First-principles data

At the DFT-r2SCAN level, a Ta substitutional on Cm in CmO₂ (space group Fm3̄m, cubic) (1-in-8 replacement) shows a cell spin magnetic moment of 43 μB and a maximum spin magnetic moment on a single atom of 6.139 μB.